HSE06 on r2SCAN+rVV10 geometries predicts that an M-phase (P21/c) ZrO2 (001) film with 8 layers of metal ions and vacuum on both sides (bare) (remark: not checked against measurements) has a γ_surf (mean of both faces) of 1.48 J/m^2, an excess energy over the monoclinic bulk crystal (space group P21/c) of 309.9 meV per cation and an absolute difference in E_vac between the top and bottom surfaces of 0.00 eV. r2SCAN on r2SCAN+rVV10 geometries predicts that an unsupported 5-cation-layer HfO2 (001) slab cleaved from the antipolar Pbca phase (indexed on a 10.0 × 5.2 × 5.0 Å cell, bare) (remark: not checked against measurements) has a γ_surf (mean of both faces) of 1.93 J/m^2, an excess energy over the monoclinic bulk crystal (space group P21/c) of 670.5 meV per cation, a total energy of the corresponding bulk phase relative to the bulk m-phase (P21/c) of 44.1 meV per cation and an absolute difference in E_vac between the top and bottom surfaces of 0.00 eV. r2SCAN+rVV10 predicts that an M-phase (P21/c) Hf0.5Zr0.5O2 (010) film with 6 layers of metal ions and vacuum on both sides (Hf and Zr in alternate planes, with 2 HF taken up on each face per 27 Å² cell) (remark: not checked against measurements) has a γ_surf (mean of both faces, relative to the crystal and free HF at 0 K) of -0.86 J/m^2, an energy with respect to the bulk monoclinic (P21/c) phase and isolated HF at 0 K of -238.6 meV per cation and an average adsorption energy E_ads per HF molecule, referenced to the clean slab (negative if favourable) of -2.115 eV.